Q: What does RPBE give for the Ni2Ge(11-20) surface (space group P63/mmc) (slab: large)?
A: The adsorption energy of atomic nitrogen at the GGA-RPBE level is 1.00 eV, the adsorption energy of atomic oxygen at the GGA-RPBE level is 0.62 eV and the ΔE_N* − ΔE_O* (RPBE) is 0.378 eV.

Task: estimate the RPBE result for the La4Sb3S(01-18) surface (space group R-3m).
Answer: adsorption energy of atomic nitrogen at the GGA-RPBE level 0.37 eV

Q: What does RPBE give for the Ca2RuZn3(10-11) surface (space group R-3m)?
A: The adsorption energy of atomic nitrogen at the GGA-RPBE level is 0.24 eV.

Task: estimate the RPBE result for the (121) surface of La3Mg4Sn4 (space group Immm).
Answer: adsorption energy of atomic nitrogen at the GGA-RPBE level -0.92 eV

Task: estimate the RPBE result for the (100) surface of Zr5As2Te4 (space group C2/m) (slab: large).
Answer: adsorption energy of atomic nitrogen at the GGA-RPBE level -1.76 eV

Task: estimate the RPBE result for the FeCo2(110) surface (space group P4/mmm).
Answer: adsorption energy of atomic nitrogen at the GGA-RPBE level -0.35 eV

Task: estimate the RPBE result for the FeCo6Al5(010) surface (space group Cmmm).
Answer: adsorption energy of atomic nitrogen at the GGA-RPBE level -0.08 eV

Q: What does RPBE give for Nb5Os (space group Cmmm)?
A: The adsorption energy of atomic nitrogen at the GGA-RPBE level is -1.83 eV.

Task: estimate the RPBE result for the MnGa(11-20) surface (space group R-3m).
Answer: adsorption energy of atomic nitrogen at the GGA-RPBE level -1.15 eV

Q: What does RPBE give for the Dy4SnTe3(100) surface (space group I4/mmm)?
A: The adsorption energy of atomic nitrogen at the GGA-RPBE level is -0.26 eV.

Task: estimate the RPBE result for the (310) surface of Eu3Ag2 (space group P4/mbm) (remark: relaxed again to a volume 8% larger than its try's).
Answer: adsorption energy of atomic nitrogen at the GGA-RPBE level -1.42 eV

Q: What does RPBE give for the Ba2PtAu(001) surface (space group Amm2)?
A: The adsorption energy of atomic nitrogen at the GGA-RPBE level is 0.83 eV.

Task: estimate the RPBE result for the (110) surface of Ti6CN2 (space group P42/mnm).
Answer: adsorption energy of atomic nitrogen at the GGA-RPBE level -2.11 eV

Task: estimate the RPBE result for the (11-21) surface of MnNiP (space group P-62m).
Answer: adsorption energy of atomic nitrogen at the GGA-RPBE level 0.10 eV

Q: What does RPBE give for the Nb5Mo(010) surface (space group C2/m)?
A: The adsorption energy of atomic nitrogen at the GGA-RPBE level is -2.28 eV.

Task: estimate the RPBE result for the Sc5Sn(010) surface (space group Cmmm).
Answer: adsorption energy of atomic nitrogen at the GGA-RPBE level -3.29 eV